With optB88-vdW//rev-vdW-DF2, we obtain for N$_{2}$H$_{4}$ adsorbed on ethylbenzene-precovered Ru(10$\bar{1}$5) (1.8 PhEt/nm²) (1.69 nm² cell, PhEt: ethylbenzene) (remark: the same calculation in rev-vdW-DF2 missed its lab check on clean surfaces; the clean surface's cell may differ in width) a ΔE$_{ads}$ relative to the clean surface (positive = weaker adsorption) of 0.57 eV.